Simulation summary

When AlB2N2P [Cm] is calculated with PBEsol, the mean distance from the Al site to its 2 nearest neighbours is 1.793 Å.